Calculated properties

Crystal & Space group & Case & Method & Remark & Result \\
\hline
non-crystalline In–Ga–Zn oxide with [In]:[Ga]:[Zn] = 2:1:1 & - & O atom (neighbours Ga at 1.82 Å (which has 4 O), In at 2.25 Å (6 O), In at 2.31 Å (6 O), In at 2.39 Å (6 O); 2.19 Å from the defect) at an O vacancy (charge +2; the missing O was bonded to 2 In and 1 Ga; nearest metals In at 2.0 Å, In at 2.3 Å, Ga at 2.5 Å, In at 3.1 Å and In at 3.4 Å) & r2SCAN with a full core hole & such values missed their lab check; a learned potential made the glass; includes a lasting rearrangement of the glass & oxygen K-edge absorption threshold shift ΔE relative to the same atom in the absence of the defect 0.00 eV; ΔE_centroid (O K-edge XAS, relative to the same atom without the defect) -0.47 eV \\
Ta4N5 & I4/m, no. 87 & Ta-site Au & PBEsol on r2SCAN geometries & not checked against measurements & dissolution energy of Au with elemental bulk Au and Ta as reference states 6.76 eV \\
hydroxylated monoclinic ZrO2(-111) with 2.3 singly coordinated (terminal) OH, 2.3 bridging OH and 2.3 H2O per nm² & - & reaction O-H* + Ta(NMe2)5 → O-Ta(NMe2)4* + HNMe2 (first ligand exchange), 1.33 nm² cell & r2SCAN+rVV10 & this method missed its lab check on barriers & energy barrier measured from the adsorbed state 0.10 eV; apparent barrier referenced to separated reactants -0.87 eV; reverse activation energy from the adsorbed products 0.50 eV \\
the gas-phase protolysis SiH(OCH3)3 + H2 → SiH2(OCH3)2 + CH3OH & - & - & r2SCAN-D4//ωB97X-D3(BJ) & the same calculation in ωB97M-V missed its lab check on activation energies & singlet TS enthalpy relative to isolated reactants (T = 298 K) 207.0 kJ/mol \\
C & Fd-3m, no. 227 & S–vacancy pair, charge -2, atom: S with 6 C at 2.00 Å, part of the defect & PBEsol ΔSCF on r2SCAN geometries & such values missed their lab check, which had only other elements; one k-point can split like atoms by about 0.3 eV & ΔE_B(S 2p) relative to S_C (q = +2) -7.75 eV \\
non-crystalline AlF3 & - & reaction Al* + 3 F* + NH3(g) → Al vacancy + AlF3(NH3)(g) at a top Al atom (originally bonded to 5 F), 1.39 nm² cell & rev-vdW-DF2//r2SCAN+rVV10 & not checked against measurements; one site of one small amorphous model & net reaction energy per atom removed 1.98 eV \\
amorphous WO3 & - & reaction W-O + H2S → W-SH + H-O of one molecule with one W-O bond, at one 1.93 Å bond picked as typical, with the attacked W bonded to 6 O, and the leaving O to 2 W at an angle of 109° to the bond, at the transition state & r2SCAN+rVV10 & a learned potential made the glass; its cells are open ones, with large voids; the attacked bond doesn't fully break; a higher saddle may lie on the way & net Bader charge of the tungsten atom under attack 2.97 e; atoms-in-molecules (AIM) net charge of the leaving oxygen -1.12 e; Bader charge of the sulfur from the molecule -0.24 e; Bader charge q(H) of the transferred atom 0.48 e \\
CdTe & - & Cd-site In & DD-RSH-CAM & this method missed its lab check & most positive stable charge 1 e; lower end of the stable charge-state range 0.00 e \\